Calculated properties

[DFT (r2SCAN)] Co3Ga2Ge (Cmmm): largest atomic moment = 0.76 μB, magnetisation = 0.32 T, size of the spin polarisation at Fermi level = 24 %, lead of parallel spins over the best other order = 18 meV per magnetic atom
[r²SCAN+rVV10] Ni2MnTe3 (P21/m) (remark: the magnetic order is undecided): largest atomic moment = 3.79 μB, magnetisation = 0.22 T, size of the spin polarisation at Fermi level = 34 %, lead of parallel spins over the best other order = 0.0 meV per magnetic atom
[r²SCAN+rVV10] Cs5Ga3Se7 (C2/m): net moment = 0.00 μB per atom
[r²SCANh] SrCa3Hf4O12 (Pm): calculated band gap = 5.87 eV